| formula | symmetry | case | functional | remark | formation energy E_f [eV] |
|---|---|---|---|---|---|
| SrCaAuSi3 | Fmmm | neutral Ca vacancy, 24-atom cell, from the pure elements | MS-B86bl | doubtful: it includes the strain energy of another functional's geometry | 3.29 |
| Ca₂AuO₂Br | R3̄m | neutral hydrogen at an interstitial site, 24-atom simulation cell, with respect to the elemental phases | r²SCAN | - | 1.22 |
| SrPt₃Ga₂ | P6/mmm | neutral strontium-site vacancy, 36-atom simulation cell, with respect to the elemental phases | r²SCAN | - | 3.27 |
| Mg₇In₂Ga | P3m1 | neutral magnesium-site vacancy (next to 3 Ga, 3 In and 8 Mg), 40-atom simulation cell, with respect to the elemental phases | SOGGA | - | 0.13 |
| Ag₂PO₄ | I4/mmm | neutral oxygen-site vacancy, 28-atom simulation cell, with respect to the elemental phases | mBEEF | doubtful: it includes the strain energy of another functional's geometry | 2.34 |
| Mg2AuAg | P4/mmm | neutral Au vacancy, 32-atom cell, from the pure elements | GGA-PBEsol | - | 1.35 |
| Cd₃ZnO₄ | Cmmm | neutral zinc-site vacancy, 32-atom simulation cell, with respect to the elemental phases | LDA | doubtful: it includes the strain energy of another functional's geometry | 4.48 |
| V3Cr5 | P4/mmm | neutral O interstitial, 32-atom cell, Cr-rich | MS-PBEl | doubtful: it includes the strain energy of another functional's geometry | -0.62 |
| Mo₄Pt₃Ag | Cmm2 | neutral antisite molybdenum on the silver sublattice, 32-atom simulation cell, with respect to the elemental phases | r²SCAN | - | -1.30 |
| In₄Al₂PAs₅ | P3m1 | neutral arsenic-site vacancy (site 2 of 5), 36-atom simulation cell, with respect to the elemental phases | r²SCAN | - | 3.99 |
| Ag5Cu6Al | Cm | neutral Ag-on-Cu antisite (site 1 of 6), 36-atom cell, from the pure elements | HSE06 | doubtful: it includes the strain energy of another functional's geometry | 0.44 |
| Ta3Pd | Pm-3n | neutral C interstitial, 32-atom cell, Pd-rich | GGA-PBEsol | - | 1.42 |
| MgLaSn | P31m | neutral tin interstitial, 27-atom simulation cell, with respect to the elemental phases | r2SCAN+D3(BJ)-ATM+SOC | doubtful: it includes the strain energy of another functional's geometry | 0.92 |
| Sr₃Ti₂SnO₉ | P3̄m1 | neutral strontium-site vacancy (site 1 of 2), 30-atom simulation cell, with respect to the elemental phases | GGA-PBEsol | - | 8.99 |
| TiNi₇ | P6̄m2 | neutral nickel-site vacancy (site 1 of 3), 24-atom supercell, Ni-rich conditions | GGA-PBEsol | - | 1.97 |
| Mg₂CdZnO₄ | P4/mmm | neutral magnesium-site vacancy (site 1 of 2), 32-atom simulation cell, with respect to the elemental phases | r²SCAN | - | 7.80 |
| Nb₁₅In | Pm3̄m | neutral niobium-site vacancy (site 2 of 4), 32-atom supercell, Nb-rich conditions | r2SCAN+D3(BJ)-ATM | - | 2.70 |
| Ti₂MnPd₉ | P4/mmm | neutral manganese-site vacancy, 48-atom simulation cell, with respect to the elemental phases | GGA-PBEsol | - | 2.10 |
| RbK₂LaI₆ | R3 | neutral antisite lanthanum on the potassium sublattice (site 2 of 2), 30-atom simulation cell, with respect to the elemental phases | r²SCAN | - | 1.66 |
| InGaAsSb | P4̄m2 | neutral copper at an interstitial site, 32-atom simulation cell, with respect to the elemental phases | GGA-PBEsol | - | 1.21 |
| IrCo₁₄Pt | P4/mmm | neutral cobalt-site vacancy (site 1 of 5), 32-atom simulation cell, with respect to the elemental phases | r²SCAN | doubtful: it includes the strain energy of another functional's geometry | 1.56 |
| LaZn₅Ga₇ | C2 | neutral zinc-site vacancy (next to 7 Ga and 3 Zn), 26-atom simulation cell, with respect to the elemental phases | LDA | doubtful: it includes the strain energy of another functional's geometry | 0.01 |
| La₂MnZnN | P4/mmm | neutral nitrogen-site vacancy, 30-atom simulation cell, with respect to the elemental phases | HSE06 | doubtful: it includes the strain energy of another functional's geometry | 3.06 |
| Ta₃Nb | P4/mmm | neutral tantalum-site vacancy (next to 8 Ta), 32-atom supercell, Ta-rich conditions | GGA-PBEsol | - | 3.10 |
| Pt₄SSe₅Te₂ | Pm | neutral platinum-site vacancy (next to 1 S, 3 Se and 2 Te), 24-atom simulation cell, with respect to the elemental phases | OFR2 | doubtful: it includes the strain energy of another functional's geometry | 2.75 |
| MgRh₂BiO₆ | R3 | neutral antisite rhodium on the bismuth sublattice, 40-atom simulation cell, with respect to the elemental phases | GGA-PBEsol | - | 1.43 |
| ScSbSe₂Te | P1 | neutral scandium-site vacancy (next to 6 Se), 30-atom simulation cell, with respect to the elemental phases | r2SCAN+D3(BJ) | - | 5.82 |
| Sr₃Pd₃Si | P1̄ | neutral silicon interstitial, 28-atom simulation cell, with respect to the elemental phases | GGA-PBEsol | - | 0.43 |
| TaMo₃Se₆Te₂ | P1 | neutral molybdenum-site vacancy (site 3 of 3), 24-atom simulation cell, with respect to the elemental phases | r2SCAN+rVV10 | - | 4.21 |
| Ag6Zn6Sn | C2/m | neutral B interstitial, 26-atom cell, from the pure elements | LDA | doubtful: it includes the strain energy of another functional's geometry | 1.89 |
| RbAgI₂ | I4̄m2 | neutral silver-site vacancy, 36-atom simulation cell, with respect to the elemental phases | r2SCAN+rVV10 | - | 1.18 |
| In₂Al₄AsSb₅ | P1 | neutral aluminum-site vacancy (site 1 of 4), 24-atom simulation cell, with respect to the elemental phases | PBEsol+D3(BJ) | - | 2.46 |